First-principles data

[optPBE-vdW] orthorhombic InAl2B2N5 [Imm2] (remark: doubtful): hole effective mass m_h* harmonically averaged over directions = 0.794 mₑ
[DFT-LDA] tetragonal KRbLiVTe4 [I-4]: hole effective mass m_h* harmonically averaged over directions = 1.006 mₑ
[revTPSS] rhombohedral Ba2SrV2O8 [R-3m]: hole effective mass m_h* harmonically averaged over directions = 2.427 mₑ
[LMBJ] orthorhombic Lu2S2Te [Immm] (remark: doubtful): hole effective mass m_h* harmonically averaged over directions = 1.749 mₑ
[DFT-LDA] tetragonal K2HgSiSe4 [I-42m]: hole effective mass m_h* harmonically averaged over directions = 0.942 mₑ
[HISS] trigonal BaCoAsO6 [P312] (remark: doubtful): hole effective mass m_h* harmonically averaged over directions = 1.623 mₑ
[EV93] tetragonal RbLiMoO4 [I-4] (remark: doubtful): hole effective mass m_h* harmonically averaged over directions = 5.452 mₑ
[HSE] monoclinic Zn3HgSe2STe [Pm]: hole effective mass m_h* harmonically averaged over directions = 0.267 mₑ, mixing enthalpy with respect to Pm Hg4Se2STe and Pm Zn4Se2STe = 18.73 meV per atom
[rMGGAC] rhombohedral SrCdO2 [R-3m] (remark: doubtful): hole effective mass m_h* harmonically averaged over directions = 1.070 mₑ
[GGA-PBEsol] Mg2Hg2Se3S [Pm] (remark: doubtful): hole effective mass m_h* harmonically averaged over directions = 0.572 mₑ
[GGA-PBEsol] trigonal InAl5As4P2 [P3m1]: hole effective mass m_h* harmonically averaged over directions = 0.306 mₑ, G_H = 37.55 GPa, isotropic Young's modulus in the Voigt–Reuss–Hill (VRH) scheme = 96.22 GPa, second-order elastic constant C11 = 128.3 GPa, second-order elastic constant C12 = 51.70 GPa
[r2SCAN+rVV10] rhombohedral LiInS2 [R-3m] (remark: doubtful): hole effective mass m_h* harmonically averaged over directions = 0.718 mₑ
[r²SCAN] tetragonal RbHI2 [I4/mcm]: hole effective mass m_h* harmonically averaged over directions = 0.885 mₑ
[BLYP] Mg4S3O5 [R3] (remark: doubtful): hole effective mass m_h* harmonically averaged over directions = 2.344 mₑ
[WC] orthorhombic RbKCl2F2 [Cmcm] (remark: doubtful): hole effective mass m_h* harmonically averaged over directions = 3.286 mₑ
[r²SCAN] Mg2CdC3N6 [C2/m]: hole effective mass m_h* harmonically averaged over directions = 1.054 mₑ, G_H = 30.30 GPa, isotropic Young's modulus in the Voigt–Reuss–Hill (VRH) scheme = 82.88 GPa, highest phonon frequency at q = 0 for the cell used in the calculation = 2138 cm^-1, mixing enthalpy with respect to R-3m MgCN2 and R-3m CdCN2 = 5.760 meV per atom, Poisson's ratio (Voigt–Reuss–Hill average) = 0.368
[r²SCAN] monoclinic B2Al2PAs3 [Cm]: hole effective mass m_h* harmonically averaged over directions = 0.310 mₑ
[GGA-PBEsol] CuCNTe [R3m]: hole effective mass m_h* harmonically averaged over directions = 0.316 mₑ, G_H = 14.12 GPa, isotropic Young's modulus in the Voigt–Reuss–Hill (VRH) scheme = 38.13 GPa, second-order elastic constant C11 = 51.96 GPa, second-order elastic constant C12 = 27.96 GPa
[GGA-PBEsol] orthorhombic Rb3Br2Cl [Cmcm]: hole effective mass m_h* harmonically averaged over directions = 1.600 mₑ, G_H = 6.76 GPa, isotropic Young's modulus in the Voigt–Reuss–Hill (VRH) scheme = 17.52 GPa, Poisson's ratio (Voigt–Reuss–Hill average) = 0.296, longitudinal acoustic velocity (polycrystalline average) = 2.674 km/s
[r²SCAN] cubic Ti4Pt4Sn3Si [P-43m]: hole effective mass m_h* harmonically averaged over directions = 0.688 mₑ, G_H = 66.33 GPa, isotropic Young's modulus in the Voigt–Reuss–Hill (VRH) scheme = 174.5 GPa, highest phonon frequency at q = 0 for the cell used in the calculation = 318.7 cm^-1, mixing enthalpy with respect to F-43m TiPtSn and F-43m TiPtSi = 14.70 meV per atom, Poisson's ratio (Voigt–Reuss–Hill average) = 0.316
[GGA-PBEsol] SrGa2O4 [Pnma]: hole effective mass m_h* harmonically averaged over directions = 1.192 mₑ, G_H = 84.54 GPa, isotropic Young's modulus in the Voigt–Reuss–Hill (VRH) scheme = 217.1 GPa, Poisson's ratio (Voigt–Reuss–Hill average) = 0.284, longitudinal acoustic velocity (polycrystalline average) = 6.669 km/s
[DFT-LDA] trigonal Mg4SnZnO6 [P-3m1]: hole effective mass m_h* harmonically averaged over directions = 1.567 mₑ
[r²SCAN] monoclinic Hg2Zn2Se3Te [Pm] (remark: doubtful: the gap is so narrow that the bands may be inverted): hole effective mass m_h* harmonically averaged over directions = 0.082 mₑ
[vdW-DF-C09] triclinic Na2TlBiIBr5 [P1]: hole effective mass m_h* harmonically averaged over directions = 1.124 mₑ